DFT results

## Sr2AuRhO6 (C2/m, #12)
DFT (r2SCAN) results
NN Rh–O separation: 1.86 angstrom
NN Au–O separation: 2.00 angstrom
NN Sr–O separation: 2.46 angstrom

## NiAuO2 (R-3m, #166)
r2SCAN+U results
CIELAB lightness L*: 45
CIELAB a*: -1
b* (CIELAB color): -14
chroma C*: 14

## LaOsO5 (C2/c, #15)
r2SCAN shifted to the HSE06 gap results
n(589 nm) for E ⊥ bc: 2.73
n_c(589 nm): 4.14
index of refraction along b at a wavelength of 589 nm: 4.18

## Ba2Mg4Ga3Al (P-4m2)
DFT (r2SCAN) results
g(E_F): 0.56 per eV per atom

## Sr4RuNbO8 (Cmmm)
r2SCAN shifted to the HSE06 gap results
theoretical energy difference ΔE (absorption onset minus band gap): 0.45 eV
lowest photon energy with direct absorption coefficient α_dir ≥ 10 μm⁻¹: 2.03 eV
direct-transition absorption coefficient α(589 nm): 1.0 per μm
ideal solar cell efficiency for a 0.5 μm thick absorber with direct absorption only: 8.0 %

## pyrochlore Yb2Ti2O7
DFT (r2SCAN) results
C11: 366 GPa
C12: 122 GPa
C44: 103 GPa

## Sc4ZnGeC2 (P-6m2, #187)
DFT (r2SCAN) results
theoretical band-gap energy: 0.00 eV

## MoSb2 (Cmc21, #36)
DFT (r2SCAN) results
Mo 4d partial density of states at the Fermi level per eV per Mo atom: 0.28
Sb 5s partial density of states at the Fermi level per eV per Sb atom: 0.009
Sb 5p partial density of states at the Fermi level per eV per Sb atom: 0.053

## SrBi(CO3)2 (C2/c, #15)
DFT (r2SCAN) results
Fermi-level density of states g(E_F) in the presence of SOC: 0.02 per eV per atom

## Sr4ScIn5 (P4/mmm)
DFT (r2SCAN) results
formation energy: -0.52 eV per atom

## Ba2Sr6Cu3Co5O24 (P2)
r2SCAN+U results
volume: 11.6 Å³/atom

## K2InUBr6 (C2/m, #12)
r2SCAN+U shifted to the HSE06 gap results
lowest photon energy with direct absorption coefficient α_dir ≥ 1 μm⁻¹: 2.91 eV
theoretical energy difference ΔE (absorption onset minus band gap): 0.10 eV
lowest photon energy with direct absorption coefficient α_dir ≥ 10 μm⁻¹: 3.49 eV
direct-transition absorption coefficient α(589 nm): 0.00 per μm
ideal solar cell efficiency for a 0.5 μm thick absorber with direct absorption only: 5.4 %

## BSeS (P-1, #2)
r2SCAN+rVV10 results
electron band mass: 2.40 m_e

## Y3CrC3 (Cmcm)
DFT (r2SCAN) results
C11: 232 GPa
C12: 83.5 GPa
C13: 58.5 GPa
C22: 219 GPa
C23: 55.1 GPa
C33: 277 GPa

## MgMnBr6 (P-31m, #162)
r2SCAN+U+rVV10 results
formation energy: -0.98 eV per atom

## Cu2PdIn (F-43m, #216)
DFT (r2SCAN) results
wavelength at the reflectance minimum: 390 nm
reflectance at the dip minimum: 26 %